Simulation summary

r2SCAN+rVV10 gives RbMo4O12 (C2/m) an E_f of -2.2 eV per atom.
BEEF-vdW gives La3Au4Si4 (Immm) (compare: elements) a DFT formation energy E_form (BEEF-vdW) of -0.711 eV per atom and a Bayesian error estimate for the energy of formation (BEEF-vdW) of 0.137 eV per atom.